First-principles data

compound & space group & system & method & work function [eV] \\
\hline
Mg-La-Cu compound MgLa₄Cu & P4/mmm & (110)-oriented surface, 10.4 Å film & EV93 & 2.5 \\
Ta-Pt compound Ta₈Pt & Fmmm & (001)-oriented surface, 6.8 Å film & v2-sregTM & 4.9 \\
La-Y-Au compound La₄YAu₅ & P4/mmm & (101)-oriented surface, 14.4 Å film & r²SCAN & 3.3 \\
Ba-Mg-Au-Ga compound BaMgAuGa₂ & Imm2 & (010)-oriented surface, 11.4 Å film & MS-PBEl & 3.3 \\
Sc4InSnC2 & P-6m2 & (11-20) surface, 6.6 Å film & vdW-DF3-opt2 & 3.1 \\
Y2Sc2CSb2 & I4/mmm & (100) surface, 11.1 Å film & MS1 & 3.3 \\
strontium scandium arsenide SrScAs & P4/nmm & (101)-oriented surface, 11.6 Å film & r²SCAN+SOC & 3.4 \\
NbRhAu & I4mm & (110) surface, 7.1 Å film & r²SCAN & 4.8 \\
Ag-Al compound Ag₄Al₅ & P1̄ & (001)-oriented surface, 13.5 Å film & HSE & 4.4 \\
Co-Pt compound CoPt & I4₁/amd & (110)-oriented surface, 9.2 Å film & MS-PBEl & 4.7 \\
scandium zirconium telluride ScZrTe & P4/nmm & (001)-oriented surface, 7.9 Å film & vdW-DF & 2.6 \\
Ba-Mg-Ga compound Ba₅Mg₄Ga & P4/mmm & (110)-oriented surface, 8.8 Å film & r²SCAN+SOC & 2.5 \\